DFT results

gas-phase dissociative ionization e⁻ + AsMe2(NHMe) → AsMe2 + NHMe⁺ (rearranged) + 2 e⁻ by PBE0-D3(BJ)//ωB97X-D3(BJ) (remark: not checked against measurements) -> Eth (thermochemical, 0 K) 8.65 eV